First-principles data

1. Na₂FeO₃ [Cmc2₁]: LDA+U average volume per atom 13.3 Å^3/atom
2. PbSnSSe [Pm]: rev-vdW-DF2 average volume per atom 26.9 Å^3/atom
3. Si₇C [Amm2], -3.6% (001) biaxial strain: DFT (PBE) average volume per atom 16.9 Å^3/atom
4. Na₆SiTe [Pmmm]: PET-OMAD-S (machine-learned potential) average volume per atom 37.2 Å^3/atom
5. TaTiN2 [P-6]: MACE-MPA-0 (machine-learned potential) average volume per atom 10.7 Å^3/atom
6. Si₃Ge₂Sn [P3m1]: DFT (PBEsol) average volume per atom 23.1 Å^3/atom
7. Si₂GeC [P4̄m2]: PET-OMat-S (machine-learned potential) average volume per atom 15.3 Å^3/atom
8. SnGeBi₄Se₈ [C2/m]: rev-vdW-DF2 average volume per atom 27.9 Å^3/atom